Calculated properties

## monoclinic MnCoPt₂Ni₂ [P2/m]
PBEsol results
formation energy: -0.07 eV atom⁻¹

## NiAu3In [I4mm], +2% biaxial strain in the (100) plane
PBEsol results
density of states within about 0.2 eV of the Fermi energy: 0.523 states/eV per atom
E_strain: 0.838 meV atom⁻¹
mean biaxial stress (tension positive): 0.542 GPa

## tetragonal Fe₃CoMnNi [P4mm], (001) in-plane biaxial strain of +1.6%
r2SCAN results
net magnetic moment μ: 2.33 Bohr magnetons per atom

## CH3SiNO [Pnma]
DD-r2SCANH results
calculated Eg (direct): 9.438 eV

## Sc4IrCu3 [I4/mmm], I4/mmm order with 50% unlike pairs
PET-MAD-S 1.6 (machine-learned potential) results
incompressibility: 95 GPa

## tetragonal SrMnPb [P4/nmm], fixed SrMnGe cell
r2SCAN results
density of states within about 0.2 eV of the Fermi energy: 0.536 states/eV per atom
DOS spin polarization near EF: -6.40 %
max. atomic spin moment ms: 3.652 μB

## monoclinic C₂H₁₂Ga₂N₂ [P2₁/c], P = 8 GPa
r2SCAN+D3(BJ) results
volume: 7.0 Å^3/atom

## ScTiHfN [P-3m1]
PET-MAD-S 1.6 (machine-learned potential) results
incompressibility: 124 GPa